Simulation summary

formula; space group; case; theory; remark; result
SnAs2Te4; #119; cell parameters taken from SnSb2Te4; r²SCAN; -; "avg. NN distance rNN 2.965 Å; average As-site bond length (6 nearest neighbors) 3.048 Å"
Zn4SiGe3N8; P1; +2.4% uniaxial strain along [010], other dimensions held; r²SCAN; -; "avg. NN distance rNN 1.863 Å; shortest bond length from Si to its first coordination sphere 1.753 Å; first-shell Si bond distance (max.) 1.793 Å"
Ag2Co3Ru; #47; cell parameters taken from RuCo3Ni2; GGA-PBEsol; -; "avg. NN distance rNN 2.315 Å; average Ag-site bond length (12 nearest neighbors) 2.531 Å"
CrRuCN; #187; cell parameters taken from RuMoCN; GGA-PBEsol; doubtful; "avg. NN distance rNN 2.101 Å; average Cr-site bond length (6 nearest neighbors) 2.078 Å"
Cs6OCl4; R-3c; +2% uniaxial strain along [0001], other dimensions held; GGA-PBEsol; -; "avg. NN distance rNN 3.059 Å; shortest bond length from Cl to its first coordination sphere 3.429 Å; first-shell Cl bond distance (max.) 3.829 Å"
Ni2Pd5Co3; #156; uniaxial [11-20] strain of +3%, laterally clamped; GGA-PBE; -; "avg. NN distance rNN 2.568 Å; shortest bond length from Pd to its first coordination sphere 2.611 Å; first-shell Pd bond distance (max.) 2.881 Å"
GaAl3P3As; R3m; +3% uniaxial strain along [0001], other dimensions held; GGA-PBEsol; -; "avg. NN distance rNN 2.402 Å; shortest bond length from P to its first coordination sphere 2.394 Å; first-shell P bond distance (max.) 2.414 Å"
Ni4GeSi3; R3; -3% biaxial strain in the (0001) plane, other dimensions held; GGA-PBE; -; "avg. NN distance rNN 2.339 Å; shortest bond length from Ge to its first coordination sphere 2.424 Å; first-shell Ge bond distance (max.) 2.444 Å"
1T-NbSe2; P-3m1; -3% biaxial strain in the (0001) plane, other dimensions held; PBE+D3(BJ); -; "avg. NN distance rNN 2.576 Å; shortest bond length from Nb to its first coordination sphere 2.576 Å; first-shell Nb bond distance (max.) 2.576 Å"
TaLi2AsO6; #146; cell parameters taken from Li2TaNbO6; GGA-PBEsol; -; "avg. NN distance rNN 1.938 Å; average As-site bond length (6 nearest neighbors) 1.886 Å"
FeBaO3; #221; shear strain of +2.25% between the [001] and [110] directions; LDA; -; "avg. NN distance rNN 2.089 Å; shortest bond length from Fe to its first coordination sphere 1.933 Å; first-shell Fe bond distance (max.) 1.933 Å"
ScB2N3; C2/m; on the lattice of AlB2N3; rev-vdW-DF2; -; "avg. NN distance rNN 1.592 Å; average Sc-site bond length (3 nearest neighbors) 2.240 Å"
SnNi3PbS2; #166; +2.4% (0001) biaxial strain, out-of-plane dimension fixed; GGA-PBE; -; "avg. NN distance rNN 2.377 Å; shortest bond length from Sn to its first coordination sphere 2.829 Å; first-shell Sn bond distance (max.) 2.829 Å"
Ti3NbO8; #12; +2.4% (001) biaxial strain, out-of-plane dimension fixed; GGA-PBE; -; "avg. NN distance rNN 2.010 Å; shortest bond length from Nb to its first coordination sphere 2.015 Å; first-shell Nb bond distance (max.) 2.054 Å"
PtS2; -; 2D sheet; GGA-PBEsol; -; "avg. NN distance rNN 2.378 Å; distance between the outermost atomic planes 2.442 Å; lattice constant a 3.535 Å; average S-site bond length (3 nearest neighbors) 2.378 Å"
HfZr3O8; #25; uniaxial [001] strain of +3%, laterally clamped; r²SCAN; -; "avg. NN distance rNN 2.059 Å; shortest bond length from O to its first coordination sphere 2.048 Å; first-shell O bond distance (max.) 2.699 Å"